Computed values

## zinc-blende InP in F-43m, Mg on In's site next to P on In's site, charge +1, Cs symmetry, local vibrational mode: the 8th highest of 12 found about its light atoms, in a phonon gap
r2SCAN results
remark: further local modes may be missing
share of the mode's kinetic energy (on the defect's Mg): 0.26
share of the mode's kinetic energy (on a P 2.55 Å from the defect's Mg): 0.10
share of the mode's kinetic energy (on a P 2.23 Å from the defect's P): 0.09
share of the mode's kinetic energy (on the defect's P): 0.08
share of the mode's kinetic energy (on a P 2.27 Å from the defect's P, the highest in share of 3 such): 0.08
share of the mode's kinetic energy (on a P 2.27 Å from the defect's P, the 2nd highest in share of 3 such): 0.04

## wurtzite GaN in P63mc, Na replacing Ga (Na_Ga), charge -1, Cs but nearly C3v symmetry, local vibrational mode: the 2nd highest of 8, mostly of atoms other than the defect's Na
r2SCAN results
remark: may lie within the host's longitudinal optical band
share of the mode's kinetic energy (on an N 2.20 Å from the defect's Na): 0.33
share of the mode's kinetic energy (on an N 2.19 Å from the defect's Na, the higher in share of 2 such): 0.27
share of the mode's kinetic energy (on an N 2.19 Å from the defect's Na, the lower in share of 2 such): 0.12